With r²SCAN+rVV10, we obtain for a shorted capacitor of polar (Pca21) HfO2 (111) between Ru(0001) electrodes (6 cation planes thick, hcp Ru strained to fit the film, abrupt single-domain model, polarization counted from cubic fluorite, with 1/2 H added for each outermost cation at its top interface, polarized toward the top interface, at the interface that the polarization points toward) (remark: not checked against measurements) an interfacial separation (outermost film cations to first electrode plane) of 2.91 Å, a buckling of the interfacial electrode plane of 0.13 Å, an electrode Bader charge (half nearest the interface) of 0.66 e/nm², a Bader atomic charge averaged over the film's outermost H atoms of -0.40 e, a Bader atomic charge averaged over the film's outermost O atoms of -1.27 e and a maximum height of the film's H atoms above its outermost cation plane of 1.35 Å.
Calculations on a shorted capacitor of wurtzite Al0.67Sc0.33N (0001) between Pt(111) electrodes (8 cation planes thick, ordered alloy with zigzag chains of the rarer cation, fcc Pt strained to fit the film, abrupt single-domain model, with Ta in place of the metal of the electrode's first plane at its top interface, polarized away from the top interface, at the interface that the polarization points toward) with r²SCAN+rVV10 (remark: not checked against measurements; an electrode reconstructed) yield an interfacial separation (outermost film cations to first electrode plane) of 2.40 Å, a buckling of the interfacial electrode plane of 0.10 Å, an electrode Bader charge (half nearest the interface) of -5.91 e/nm², a Bader atomic charge averaged over the film's outermost N atoms of -2.18 e and a maximum height of the film's N atoms above its outermost cation plane of -0.50 Å.
Calculations on a wurtzite Al<sub>0.67</sub>Sc<sub>0.33</sub>N(0001) thin-film capacitor with its top and bottom Mo(110) electrodes shorted together (8 cation planes thick, ordered alloy with zigzag chains of the rarer cation, bcc Mo strained to fit the film, single domain, with Ti in place of the metal of the electrode's first plane at its top interface, polarized toward the top interface, at the interface that the polarization points toward) with r²SCAN+rVV10 (remark: not checked against measurements; an interface reacted) yield an interfacial separation (outermost film cations to first electrode plane) of 2.50 Å, a buckling of the interfacial electrode plane of 0.75 Å, an electrode Bader charge (half nearest the interface) of 4.58 e/nm², a Bader atomic charge averaged over the film's outermost N atoms of -2.12 e and a maximum height of the film's N atoms above its outermost cation plane of 2.39 Å.
Calculations on a shorted capacitor of wurtzite ZnO (0001) between Mo(110) electrodes (8 cation planes thick, bcc Mo strained to fit the film, single domain, at the interface that the polarization points toward) with r²SCAN+rVV10 (remark: not checked against measurements; an interface reacted; the film reconstructed here) yield an interfacial separation (outermost film cations to first electrode plane) of 2.34 Å, a buckling of the interfacial electrode plane of 0.10 Å, an electrode Bader charge (half nearest the interface) of 4.12 e/nm², a Bader atomic charge averaged over the film's outermost O atoms of -1.20 e and a maximum height of the film's O atoms above its outermost cation plane of 1.15 Å.
With r²SCAN+rVV10, we obtain for a ferroelectric o-phase (Pca21) Hf<sub>0.5</sub>Zr<sub>0.5</sub>O<sub>2</sub> (001) layer between two grounded Ta-terminated TaN (111) contacts (8 cation planes thick, ordered alloy, rock-salt TaN strained to fit the film, abrupt single-domain model, polarization counted from cubic fluorite, with 1/2 N added for each outermost cation at its top interface, polarized away from the top interface, at the interface that the polarization points toward) (remark: not checked against measurements; an electrode reconstructed) an interfacial separation (outermost film cations to first electrode plane) of 2.55 Å, a buckling of the interfacial electrode plane of 0.39 Å, an electrode Bader charge (half nearest the interface) of 1.42 e/nm², a Bader atomic charge averaged over the film's outermost O atoms of -1.32 e and a maximum height of the film's O atoms above its outermost cation plane of 1.02 Å.
With r²SCAN+rVV10, we obtain for a TiN(111)(N-terminated)/ZrO<sub>2</sub>(001)/TiN(111)(N-terminated) supercell in short circuit, with ZrO<sub>2</sub> in the monoclinic P21/c phase (8 cation planes thick, clamped to the polar phase's lattice, twofold axis a along the polar phase's long axis, rock-salt TiN strained to fit the film, abrupt single-domain model, at the narrower of its two interfaces) (remark: not checked against measurements; the film didn't stay uniform, so its phase and any polarization are only the starting ones; an electrode reconstructed; the film reconstructed here) an interfacial separation (outermost film cations to first electrode plane) of 2.54 Å, a buckling of the interfacial electrode plane of 0.34 Å, an electrode Bader charge (half nearest the interface) of -0.43 e/nm², a Bader atomic charge averaged over the film's outermost O atoms of -1.27 e and a maximum height of the film's O atoms above its outermost cation plane of 1.11 Å.
With r²SCAN+rVV10, we obtain for a shorted capacitor of polar (Pca21) ZrO2 (111) between Au(111) electrodes (6 cation planes thick, fcc Au strained to fit the film, abrupt single-domain model, polarization counted from cubic fluorite, at the interface that the polarization points away from) (remark: not checked against measurements; the electrode is strained by up to 6.8%; an electrode reconstructed) an interfacial separation (outermost film cations to first electrode plane) of 3.51 Å, a buckling of the interfacial electrode plane of 1.11 Å, an electrode Bader charge (half nearest the interface) of 0.64 e/nm², a Bader atomic charge averaged over the film's outermost O atoms of -1.27 e and a maximum height of the film's O atoms above its outermost cation plane of 1.13 Å.
Calculations on a slab of Pca2_1 ZrO<sub>2</sub>(111) in contact on both sides with the (111) surface of short-circuited vanadium electrodes (6 cation planes thick, bcc V strained to fit the film, abrupt single-domain model, polarization counted from cubic fluorite, at the interface that the polarization points away from) with r²SCAN+rVV10 (remark: not checked against measurements; an electrode reconstructed) yield an interfacial separation (outermost film cations to first electrode plane) of 2.38 Å, a buckling of the interfacial electrode plane of 0.31 Å, an electrode Bader charge (half nearest the interface) of 3.27 e/nm², a Bader atomic charge averaged over the film's outermost O atoms of -1.36 e and a maximum height of the film's O atoms above its outermost cation plane of 1.32 Å.